First-principles data

crystal  symmetry  system  method  remark  result
rhombohedral ordered Mg0.2Cd0.4Hg0.4S  R3m, #160  at p = 4 GPa  PET-OMat-S (machine-learned potential)  -  volume 24 Å³/atom
cubic Ge1 Mn1 Mo1 V1  F-43m, #216  -  LDA  not the ground state  calculated band gap 0.0 eV